Calculated properties

## gaseous RhBr4⁻, triplet, anion of: rhodium tetrabromide
PBE0-D3(BJ)//ωB97X-D3(BJ) results
remark: a ground state's spin is unsure
singlet–triplet electronic energy gap (ES − ET): 0.25 eV

## orthorhombic Hf0.5Zr0.5O2 between TiN(111) electrodes with 5.6 more O per nm², Hf atom (bonded to 6 O at 2.07 to 2.45 Å and 1 C at 2.12 Å; bonded to the added C; 2.8 Å into the orthorhombic Hf0.5Zr0.5O2 from the electrode's outer plane that the polarization points towards) at interstitial C (1.4 Å outside the electrode's outer plane that the polarization points towards) in a stack
LAK ΔSCF on r2SCAN geometries results
remark: atoms' shifts narrowly missed their lab check; one small model of the interface; the oxide has a head-to-head domain wall; includes a wider rearrangement of the stack; without the defect, a final state screened by an electron from the metal, up to 1 eV under the poorly screened one; a final state screened by an electron from the metal, up to 1 eV under the poorly screened one; the frozen core made Hf's shifts 21% too large in test molecules
defect-induced shift in the Hf 4f binding energy of the same atom: -0.82 eV

## decomposition of surface-bound CH2NC to surface-bound CHNC and hydrogen adatom on Rh(111)
optB88-vdW//rev-vdW-DF2 results
remark: the same calculation in rev-vdW-DF2 missed its lab check
transition-state energy relative to the adsorbed reactant: 0.86 eV

## BuSH adsorbed on amorphous Si3N4 with 4.3 NH2 and 4.3 NH per nm², adsorbed as the whole molecule, 0.86 per square nanometre
r2SCAN+rVV10 results
remark: one small patch, and a learned potential made the glass; the surface is metastable, as it has a lower form
minimum H-bond length, adsorbate S-H···N (H···acceptor distance): 2.05 Å
largest change in sulfur-hydrogen bond length on adsorption: 0.027 Å

## scission of chemisorbed Si3H8 into adsorbed SiH3SiHSiH3 and adsorbed H on CsCl-type RuSi(110) with Ru/Si termination
rev-vdW-DF2 results
remark: the surface itself rearranges; it probably has a faster way to split
Si–H distance in the transition state, breaking bond: 2.23 Å
magnitude of the imaginary frequency at the transition state in the rigid-slab approximation: 121 cm-1
net atomic Bader charges summed over the adsorbate in the transition state: 0.18 e
ΔZPE‡ (forward): -0.04 eV

## Si vacancy with added 2 H near the interface of SiO2 on Si(001) (model 3), d_int = 3.4 Å (in Si, from interface #1)
HSE results
remark: one site in one model; one charge is only metastable; this method missed its lab check
Fermi energy relative to the Si VBM at which charge states -1 and -2 are equally stable: 1.27 eV

## three-pulse thermal ALD process for RhAl with RhF6 first, AlI3 second and H2 third on Al- and Rh-co-terminated RhAl(110), doses: 10 Pa for 2 s then 100 Pa for 10 s then 100 Pa for 10 s, with 5 s purges
a mean-field microkinetic model on optB88-vdW//rev-vdW-DF2 (worse than guessing on published processes) results
remark: this model missed its lab check; saturation is unsure, as dense layers rebuild the surface; self-limited growth, off the film's composition, with solid AlF3 favoured; not yet steady
net Al gain per ALD cycle at a substrate temperature of 100 °C: 0.00 atoms/nm²
net Rh gain per ALD cycle at a substrate temperature of 100 °C: 0.35 atoms/nm²

## gaseous Al(OAc), name: (acetato)aluminium
binary-encounter-Bethe (BEB) theory on Hartree-Fock orbitals with an ωB97M-V threshold results
remark: not checked against measurements
70 eV total electron ionisation (EI) cross-section: 9.62 Å²
100 eV total electron ionisation (EI) cross-section: 9.43 Å²
200 eV total electron ionisation (EI) cross-section: 7.62 Å²
500 eV total electron ionisation (EI) cross-section: 4.56 Å²
1000 eV total electron ionisation (EI) cross-section: 2.79 Å²

## individual H2 molecule on an unsupported graphene monolayer containing a single-ring six-vacancy cluster with 6 O_C substitutions on its rim, at the maximum of the minimum-energy path through the sheet
r2SCAN+rVV10 results
remark: within the noise
harmonic wavenumber of the guest with the sheet held still (5th highest mode, negative if imaginary): -99 cm-1

## gas-phase dissociation CuCl(NCMe) → CuCl + MeCN, NCMe: acetonitrile
ωB97M-V//ωB97X-D3(BJ) results
remark: not checked against measurements
bond dissociation energy D_0: 1.69 eV

## Al(CH3)2* → Al(CH3)* + CH3* on Al-terminated θ-CuAl2(001)
rev-vdW-DF2 results
remark: this method missed its lab check
transition-state energy relative to the adsorbed reactant: 0.08 eV

## polar o-phase (Pca21) ZrO2 containing uncompensated O vacancies at a site concentration of 1.56%, monodomain (111) film under 0% biaxial epitaxial strain, Zr32O63 cell, long axis along 1, polarization (relative to fluorite) along 3
r²SCAN results
remark: not checked against measurements
elastic tensor component C11: 356 GPa
elastic tensor component C22: 381 GPa
elastic tensor component C33: 364 GPa
elastic tensor component C23: 122 GPa
elastic tensor component C13: 104 GPa
elastic tensor component C12: 138 GPa

## the gas-phase dissociative ionization e⁻ + HNO3 → NO3 + H⁺ + 2 e⁻, parent molecule: nitric acid
B2GP-PLYP-D3(BJ)//ωB97X-D3(BJ) results
remark: this method's mean absolute error is over its lab check's limit
thermodynamic threshold energy at 0 K: 17.88 eV

## wurtzite AlN containing 8.33 at.% lutetium relative to total cations, (0001)-oriented film at +2% biaxial strain, single Al44Lu4N48 special quasirandom structure, lowest unconstrained polarization-switching path found for 48 formula units
HSE06 on r2SCAN+rVV10 geometries results
remark: not checked against measurements
polarization switching barrier: 68.0 meV per formula unit

## amorphous In-Ga-Zn oxide (In:Ga:Zn = 3:1:2), O atom (bonded to 1 Ga and 3 Zn; 3.65 Å from the defect) at an O vacancy holding one H (charge -1; as H on metal; the missing O was bonded to 2 In and 1 Ga; nearest metals Ga at 1.8 Å, In at 2.2 Å, In at 2.4 Å, Ga at 3.4 Å and Zn at 3.5 Å)
r²SCAN results
remark: such values missed their lab check; a learned potential made the glass; it may ionize in a larger cell; metals trap two of the electrons, and in HSE06 such forms are almost never as stable as charge +1
¹⁷O quadrupole coupling constant (C_Q): 0.76 MHz
asymmetry ηQ of the quadrupole coupling tensor: 0.83

## H adatom on Ru(0001) already carrying 2.5 CN species/nm², surface cell area 1.59 nm²
RPBE//rev-vdW-DF2 results
remark: the same calculation in rev-vdW-DF2 missed its lab check on clean surfaces; the clean surface's cell may differ in width
change in adsorbate binding energy from the clean surface (positive = weakened, negative = strengthened): 0.04 eV